## lead metastannate (P4/mbm)
HSE06 hybrid DFT results
strong-absorption edge at α = 10 × 10⁴ cm⁻¹: 4.457 eV
reflectivity at 589 nm: 15.66 %
index of refraction at 589 nm: 2.310
extinction coefficient at 589 nm: 0.000
index of refraction at 193 nm: 2.347
extinction coefficient at 193 nm: 1.651

## GeIO6Sc (P312), on the lattice of ScPbIO6
DFT-LDA results
strong-absorption edge at α = 10 × 10⁴ cm⁻¹: 2.748 eV
reflectivity at 589 nm: 19.65 %
index of refraction at 589 nm: 2.589
extinction coefficient at 589 nm: 0.092
index of refraction at 193 nm: 1.758
extinction coefficient at 193 nm: 1.173